Computed values

We ran transition-state theory on rev-vdW-DF2//r²SCAN+rVV10 on the reaction La-O-H* + TiCl4 → La-O-TiCl3* + HCl (next cycle's ligand exchange; following O-H* + LaCp3 → O-La(C5H5)2* + CpH and then O-La(C5H5)2* + H2O → O-La(C5H5)(OH)* + CpH and then O-La(C5H5)(OH)* + H2O → O-La(OH)2* + CpH; the grafted La is bonded to two O and two OH of the surface) on α-cristobalite SiO$_2$(101) at a hydroxyl coverage of 4.9 nm⁻² (one OH per silanol Si) (slab area 1.63 nm² per cell) (remark: r2SCAN+rVV10 missed its lab check on barriers; a lower path may exist; the products lie above the transition state; the starting surface has a lower form) and found that its log10 of the rate constant (s⁻¹) for reaction from the adsorbed state at 100 °C is 5.7, its log10 of the rate constant (s⁻¹) for reaction from the adsorbed state at 200 °C is 7.3, its log10 of the rate constant (s⁻¹) for reaction from the adsorbed state at 300 °C is 8.3 and its log10 of the rate constant (s⁻¹) for reaction from the adsorbed state at 400 °C is 9.0.